DFT results

We ran r²SCAN+U on the nickel rhenium oxide Ni34Re3O40 (I4/mmm) and found that its rigidity modulus is 91 GPa and its Young's modulus is 236 GPa.
When the chromium selenide Cr5Se8 (C2/m) is calculated with r²SCAN, the rigidity modulus is 25 GPa and the Young's modulus is 62 GPa.
We ran GGA-PBEsol on Co5Ga6 (Immm) and found that its rigidity modulus is 86 GPa and its Young's modulus is 223 GPa.
We ran r²SCAN on the Ca-Al-Sn compound Ca2Al3Sn (Cm) and found that its rigidity modulus is 29 GPa and its Young's modulus is 73 GPa.